Computed values

Q: What does r2SCAN-D4/SMD//B3LYP-D4 give for the breaking of the Si-N bond by NH2O⁻(aq) in SiN_x modeled as the cluster Si(NH2)3-N(SiH3)2 (3 further explicit waters, etchant at 1 mol/L, associative path) (remark: this method missed its lab check)?
A: The Gibbs energy of the reactant complex relative to the separated reactants (25 °C) is 16.6 kJ/mol, the Gibbs energy of the first transition state relative to the separated reactants (Si-O forms, 25 °C) is 89.8 kJ/mol, the Gibbs energy of the intermediate relative to the separated reactants (adduct, 25 °C) is 29.5 kJ/mol, the Gibbs energy of the second transition state relative to the separated reactants (Si-N breaks, 25 °C) is 54.6 kJ/mol and the Gibbs energy of the product complex relative to the separated reactants (25 °C) is -1.2 kJ/mol.

Task: estimate the ωB97M-V/C-PCM//B3LYP-D4 result for the breaking of the Ge-Si bond in a cluster model of SiGe, Ge(GeH3)2(OH)-SiH3, on reaction with HF2⁻ in the aqueous phase (3 further explicit waters, etchant at 1 mol/L, direct path with no adduct) (remark: this method missed its lab check).
Answer: Gibbs energy of the reactant complex relative to the separated reactants (25 °C) 25.7 kJ/mol, Gibbs energy of the first transition state relative to the separated reactants (Ge-F forms and Ge-Si breaks, 25 °C) 144.7 kJ/mol, Gibbs energy of the intermediate relative to the separated reactants (with the bond broken and a new group on the center, 25 °C) 139.2 kJ/mol, Gibbs energy of the second transition state relative to the separated reactants (H transfer, 25 °C) 146.6 kJ/mol and Gibbs energy of the product complex relative to the separated reactants (25 °C) 15.2 kJ/mol

Q: What does ωB97M-V/SMD//B3LYP-D4 give for the H3O⁺-assisted cleavage of the Si–N bond of Si(OH)3-NHSiH3 (a Si3N4 model cluster) by H3PO4 in water (3 further explicit waters, etchant at 1 mol/L, its parts already together, associative path) (remark: this method missed its lab check)?
A: The Gibbs energy of the reactant complex relative to the separated reactants (25 °C) is 7.3 kJ/mol, the Gibbs energy of the first transition state relative to the separated reactants (Si-O forms, 25 °C) is 32.1 kJ/mol, the Gibbs energy of the intermediate relative to the separated reactants (adduct, 25 °C) is -3.4 kJ/mol, the Gibbs energy of the second transition state relative to the separated reactants (Si-N breaks, 25 °C) is 9.7 kJ/mol and the Gibbs energy of the product complex relative to the separated reactants (25 °C) is -51.0 kJ/mol.

Task: estimate the ωB97M-V/SMD//B3LYP-D4 result for the breaking of the Ge-Si bond in a cluster model of SiGe, Ge(OH)2F-SiH3, on reaction with OH⁻ in the aqueous phase (3 further explicit waters, etchant at 1 mol/L, associative path) (remark: this method missed its lab check).
Answer: Gibbs energy of the reactant complex relative to the separated reactants (25 °C) 0.4 kJ/mol, Gibbs energy of the first transition state relative to the separated reactants (Ge-O forms and H transfer, 25 °C) 17.5 kJ/mol, Gibbs energy of the intermediate relative to the separated reactants (adduct, 25 °C) -29.0 kJ/mol, Gibbs energy of the second transition state relative to the separated reactants (Ge-Si breaks and H transfer, 25 °C) 88.4 kJ/mol and Gibbs energy of the product complex relative to the separated reactants (25 °C) -61.7 kJ/mol